| formula | symmetry | functional | mean Bader basin volume (Co) [Å³] | mean Bader basin volume (As) [Å³] |
|---|---|---|---|---|
| cobalt arsenide Co3As | Cmcm | r2SCAN meta-GGA | 10.6 | 16.2 |